Simulation summary

## Ba2MnTaO6 in I4/mmm, (001) surface, ending in MnTaO4 over O, from the bulk band edges
r²SCAN+U results
VBM depth below vacuum: 5.62 eV

## (010)-oriented orthorhombic HgZn3Se4 surface in #31, outermost layer Zn2Se2, subsurface Se, from the bulk band edges
DFT-HSE06 results
VBM depth below vacuum: 6.17 eV

## (20-1)-oriented monoclinic Cu2CdSnSeS3 surface in #8, outermost layer Cu2SeS, subsurface CdSnS2, from the bulk band edges
DFT-r2SCAN results
VBM depth below vacuum: 5.66 eV

## (001)-oriented monoclinic HfV2O6 surface in #12, outermost layer O, subsurface V, from the bulk band edges
r²SCAN+U results
VBM depth below vacuum: 5.44 eV